According to DFT-r2SCAN, a gold atom occupying a mercury lattice site (site 2 of 2) in beryllium mercury telluride BeHg3Te4 (I-42m) (1 of 12 replaced) has a lattice constant a of 6.301 Å, a lattice constant c of 12.63 Å, a mean distance from the doped site to its 4 nearest neighbours of 2.721 Å and a change in volume per atom of -1.188 %.